| crystal | case | method | remark | result |
|---|---|---|---|---|
| fcc Rh Σ3(111)[1-10] symmetrical tilt grain boundary with N solute | one segregated atom for every 0.75 nm² of boundary | RPBE | only its sign in r2SCAN was checked against measurements | Rice-Wang change in the work of separation per solute atom (negative if embrittling) (solute left where the cleavage finds it) -0.37 eV |
| Cl substituting for Si at the coincidence interface of tetragonal MoSi2(110) with N-terminated TiN(111) | one solute atom per 0.71 nm², matched at 4:9 surface cells, rotated by 0.1°, TiN strained by 0.9% and 0.6% | PBEsol | the same calculation in r2SCAN missed its lab check; an idealized interface, with no sites tried inside the TiN; the fracture surfaces are metastable | Rice-Wang change in the work of separation per solute atom (negative if embrittling) (solute on the MoSi2 fracture surface) -3.11 eV |
| interstitial N at the coincidence interface of C54 TiSi2(001) with Ru(0001) | interface of 1:3 surface cells with one solute atom in each 0.79 nm², lattices rotated 29.9° relative to each other, Ru strain components 2% and 1.4%, shortest cell edge a and longest c | r2SCAN | this method missed its lab check; an idealized interface, with no sites tried inside the Ru; the conductor would break within itself first | Rice-Wang change in the work of separation per solute atom (negative if embrittling) (solute on the Ru fracture surface) -1.50 eV; change in the work of separation per area (solute on the Ru fracture surface) -0.31 J/m² |
| interfacial O at coincident Mo(110)/3C-SiC(111) (Si-terminated) | 1 solute per 0.84 nm², 6:5 surface unit cell match, twist angle 19.5°, SiC strain 2.3% and 0.2% | PBEsol | the same calculation in r2SCAN missed its lab check; an idealized interface, with no sites tried inside the SiC | Rice-Wang change in the work of separation per solute atom (negative if embrittling) (solute on the Mo fracture surface) -2.16 eV |
| Al replacing Si at the coincidence-lattice interface between Ru(0001) and Si-terminated CoSi2(111) | solute coverage 1 atom per 0.86 nm², 7:13 coincidence cell, 5.2° rotation, Ru strained 2% and 2% | PBEsol | the same calculation in r2SCAN missed its lab check; an idealized interface, with no sites tried inside the Ru; the conductor would break within itself first | Rice-Wang change in the work of separation per solute atom (negative if embrittling) (solute on the Ru fracture surface) 1.79 eV |
| C segregated at the Σ5 (210)[001] symmetric tilt grain boundary in bcc Mo | one segregated atom for every 0.89 nm² of boundary | RPBE | only its sign in r2SCAN was checked against measurements | Rice-Wang change in the work of separation per solute atom (negative if embrittling) (solute left where the cleavage finds it) 0.10 eV |
| Cl substituting for Al at the coincidence interface of Al-terminated θ-CuAl2(001) with Ti(0001) | solute coverage 1 atom per 1.08 nm², 3:15 coincidence cell, 15° rotation, Ti strained 0.1% and -3.6% | r2SCAN | this method missed its lab check; an idealized interface, with no sites tried inside the Ti; the partner has distorted; the host has moments that may be an artifact; the interface was relaxed in a higher electronic state; the conductor would break within itself first | Rice-Wang change in the work of separation per solute atom (negative if embrittling) (solute on the CuAl2 fracture surface) -1.78 eV; change in the work of separation per area (solute on the CuAl2 fracture surface) -0.26 J/m² |
| Cl at the Σ13 (320)[001] STGB in fcc Cu | one segregated atom for every 0.69 nm² of boundary | RPBE | only its sign in r2SCAN was checked against measurements | Rice-Wang change in the work of separation per solute atom (negative if embrittling) (solute left where the cleavage finds it) -2.52 eV |
| S at the coincidence interface of Cu(111) with Ru(0001) | one solute atom per 0.72 nm², matched at 13:12 surface cells, rotated by 16.1°, Ru strained by -2.7% and -2.7% | PBEsol | the same calculation in r2SCAN missed its lab check; an idealized interface, with no sites tried inside the Ru; the conductor would break within itself first | Rice-Wang change in the work of separation per solute atom (negative if embrittling) (solute on the Ru fracture surface) -2.61 eV |
| N at the coincidence interface of Rh(111) with N-terminated WC-type TaN(0001) | 1 solute per 1.00 nm², 16:13 surface unit cell match, twist angle 13.9°, TaN strain 1.5% and 1.5% | PBEsol | the same calculation in r2SCAN missed its lab check; an idealized interface, with no sites tried inside the TaN; the fracture surfaces are metastable | Rice-Wang change in the work of separation per solute atom (negative if embrittling) (solute on the TaN fracture surface) -0.46 eV |
| Al at the coincidence interface of Mo(110) with β-Si3N4(0001) | one solute atom per 1.05 nm², matched at 15:2 surface cells, rotated by 19.5°, Si3N4 strained by 3.6% and 1.5% | RPBE | the same calculation in r2SCAN missed its lab check; an idealized interface, with no sites tried inside the Si3N4; the fracture surfaces are metastable | Rice-Wang change in the work of separation per solute atom (negative if embrittling) (solute on the Mo fracture surface) -0.42 eV |
| Ti substituting for Cu at the Σ5 (310)[001] symmetric tilt grain boundary in θ-CuAl2 | one solute atom per 0.91 nm² | PBEsol | not checked against measurements; a lower, rearranged form isn't counted | Rice-Wang change in the work of separation per solute atom (negative if embrittling) (solute at its most stable site on either fracture surface) -0.28 eV |
| S substituting for Al at the coincidence interface of Al3Sc(111) with Si-terminated 3C-SiC(111) | 1 solute per 1.16 nm², 4:13 surface unit cell match, twist angle 13.9°, SiC strain 4.1% and 4.1% | PBEsol | the same calculation in r2SCAN missed its lab check; an idealized interface, with no sites tried inside the SiC; the conductor would break within itself first; includes a transfer of charge that parted faces wouldn't have | Rice-Wang change in the work of separation per solute atom (negative if embrittling) (solute on the SiC fracture surface) -0.11 eV |
| interstitial B at the coincidence interface of C54 TiSi2(001) with bcc Ta(110) | interface of 6:15 surface cells with one solute atom in each 1.18 nm², lattices rotated 10.7° relative to each other, Ta strain components 1.6% and 0.2%, shortest cell edge a and longest c | r2SCAN | this method missed its lab check; an idealized interface, with no sites tried inside the Ta; the conductor would break within itself first | Rice-Wang change in the work of separation per solute atom (negative if embrittling) (solute on the Ta fracture surface) -0.07 eV; change in the work of separation per area (solute on the Ta fracture surface) -0.01 J/m² |
| Al-substituting Mo at the [001] symmetric tilt Σ5 (310) grain boundary in CsCl-type NiAl | one segregated atom for every 0.78 nm² of boundary | RPBE | not checked against measurements | Rice-Wang change in the work of separation per solute atom (negative if embrittling) (solute left where the cleavage finds it) 0.32 eV |
| S on a Co site at the Σ5 (310)[001] symmetric tilt grain boundary of CaF2-type CoSi2 | one segregated atom for every 0.89 nm² of boundary | RPBE | not checked against measurements; a lower, rearranged form isn't counted; the host has moments that may be an artifact; the fracture surfaces are metastable | Rice-Wang change in the work of separation per solute atom (negative if embrittling) (solute at its most stable site on either fracture surface) -3.10 eV |
| aluminum at the coincidence-lattice interface of ruthenium (0001) with the nitrogen-terminated (111) face of TiN | 1 solute per 1.01 nm², 16:13 surface unit cell match, twist angle 13.9°, TiN strain 0.3% and 0.3% | PBEsol | the same calculation in r2SCAN missed its lab check; an idealized interface, with no sites tried inside the TiN | Rice-Wang change in the work of separation per solute atom (negative if embrittling) (solute on the Ru fracture surface) -0.09 eV |
| P substituting for Sc at the coincidence interface of Al3Sc(111) with two sheets of graphene | one solute per 0.87 nm² of interface, 3:16 surface-cell match, rotation angle 30°, graphene under 1.8% and 1.8% in-plane strain | RPBE+D4 | the same calculation in r2SCAN missed its lab check; an idealized interface, with no sites tried inside the graphene | Rice-Wang change in the work of separation per solute atom (negative if embrittling) (solute on the Al3Sc fracture surface) -0.11 eV |
| Cl substituting for Si at the coincidence interface of Pnma NiSi(010) with two sheets of graphene | one solute atom per 1.13 nm², matched at 4:21 surface cells, rotated by 12.6°, graphene strained by 2.4% and 1% | r²SCAN+rVV10 | the same calculation in r2SCAN missed its lab check; an idealized interface, with no sites tried inside the graphene | Rice-Wang change in the work of separation per solute atom (negative if embrittling) (solute on the NiSi fracture surface) -0.61 eV; change in the work of separation per area (solute on the NiSi fracture surface) -0.09 J/m² |
| S substituting for Si at the coincidence interface of tetragonal MoSi2(110) with Ta-terminated WC-type TaN(0001) | 1 solute per 0.71 nm², 4:9 surface unit cell match, twist angle 0.1°, TaN strain 2.8% and 2.5% | PBEsol | the same calculation in r2SCAN missed its lab check; an idealized interface, with no sites tried inside the TaN; the conductor would break within itself first | Rice-Wang change in the work of separation per solute atom (negative if embrittling) (solute on the TaN fracture surface) -3.04 eV |
| chlorine at the Σ7 (0001) twist grain boundary in hexagonal close-packed ruthenium | one segregated atom for every 1.33 nm² of boundary | RPBE | only its sign in r2SCAN was checked against measurements | Rice-Wang change in the work of separation per solute atom (negative if embrittling) (solute left where the cleavage finds it) -3.47 eV |
| Cl substituting for Ru at the metastable form of the coincidence interface of RuAl(110) with O-terminated α-quartz SiO2(0001) | 1 solute per 1.26 nm², 10:6 surface unit cell match, twist angle 0°, SiO2 strain 1.1% and -1% | r2SCAN | this method missed its lab check; an idealized interface, with no sites tried inside the SiO2; the partner has distorted; the clean interface may be only metastable; a lower, rearranged form isn't counted; the host has moments that may be an artifact; the interface was relaxed in a higher electronic state; the conductor would break within itself first; the fracture surfaces are metastable; the bare oxygen-rich face may have a lower form | Rice-Wang change in the work of separation per solute atom (negative if embrittling) (solute on the RuAl fracture surface) -0.75 eV; change in the work of separation per area (solute on the RuAl fracture surface) -0.10 J/m² |
| Ag at the coincidence interface of Cu(111) with C-terminated 3C-SiC(-1-1-1) | one solute atom per 0.72 nm², matched at 13:9 surface cells, rotated by 13.9°, SiC strained by -1.4% and -1.4% | PBEsol | the same calculation in r2SCAN missed its lab check; an idealized interface, with no sites tried inside the SiC; includes a transfer of charge that parted faces wouldn't have | Rice-Wang change in the work of separation per solute atom (negative if embrittling) (solute on the SiC fracture surface) -0.01 eV |
| Mo at the Σ5 (210)[001] symmetric tilt grain boundary in bcc W | one solute atom per 0.90 nm² | PBEsol | only its sign in r2SCAN was checked against measurements | Rice-Wang change in the work of separation per solute atom (negative if embrittling) (solute left where the cleavage finds it) -0.25 eV |